Computed values

compound & space group & case & method & atomic volume [Å³/atom] \\
\hline
LaYH6O6 & P-6 & +1.2% biaxial strain in the (0001) plane & r2SCAN & 9.5 \\